Computed values

Within HSE06, RbNa2ScF6 [P2_1] is found to have a theoretical least direct gap of 9.03 eV. Within r²SCAN0, CsB$_2$F$_7$ [#1] is found to have a theoretical least direct gap of 11.61 eV, a density of 2.85 g/cm³ and an energy above competing phases of -6 meV/atom. Within HSEsol, Cs2As3 [Fmmm] is found to have a theoretical least direct gap of 0.94 eV and a density of 4.19 g/cm³. FeCu$_2$I$_4$ [#121] was studied in r²SCAN+rVV10, where its theoretical least direct gap equals 0.62 eV. Ta$_2$Hf$_3$O$_{11}$ [#52] was studied in HSE06, where its theoretical least direct gap equals 4.85 eV, its density equals 9.11 g/cm³ and its energy above competing phases equals 28 meV/atom. Within HSE06, PdNa$_2$P$_2$ [#61] is found to have a theoretical least direct gap of 0.89 eV. Within HSE06, BaSb$_2$O$_6$ [#162] is found to have a theoretical least direct gap of 4.94 eV. Within HSE06, TlRbS [#62] is found to have a theoretical least direct gap of 2.45 eV. Within HSE06, MgBeI4 [I-42m] is found to have a theoretical least direct gap of 4.39 eV. cubic HfO$_2$ [#225] was studied in PBE, where its theoretical least direct gap equals 3.75 eV. Experimentally, HfO2 (phase not stated) has a smallest direct gap of 5.9 eV. AuCOCl [#63] was studied in HSE06+D3, where its theoretical least direct gap equals 4.01 eV, its density equals 5.06 g/cm³ and its energy above competing phases equals 192 meV/atom. cubic AlK$_3$F$_6$ was studied in r²SCAN0, where its theoretical least direct gap equals 10.07 eV, its density equals 2.79 g/cm³ and its energy above competing phases equals 18 meV/atom. Within HSE06, MnCuNaTe$_2$ [#160] is found to have a theoretical least direct gap of 1.63 eV. SrB2P2O9 [C2] was studied in HSE06, where its theoretical least direct gap equals 7.46 eV. MnLiBO$_3$ [#174] was studied in r²SCAN+U, where its theoretical least direct gap equals 3.21 eV. Within HSE06, Li2PtS2 [Immm] is found to have a theoretical least direct gap of 2.62 eV.